Calculated properties

Within PBE0@PBE, the (001) surface of MgZnO2 in I41/amd (4.3 Å film) is found to have an E_vac − E_CBM of 2.62 eV. Within DFT-PBE, ordered Zr₀.₅Ti₀.₅Si in #31 (remark: doubtful: it includes the strain energy of another functional's geometry) is found to have a ΔH_f of -0.84 eV/atom. Substitutional Si on the Al site (Si(Al)) in a sheet of AlCl₃ (1 of 8 replaced) was studied in PET-OMat-S (machine-learned potential), where its ΔE_sub equals 3.42 eV. Within PBEsol+D3, the (11-20) AlGaInAs₃ surface in #156 (6.2 Å thick) is found to have an E_vac − E_CBM of 4.76 eV.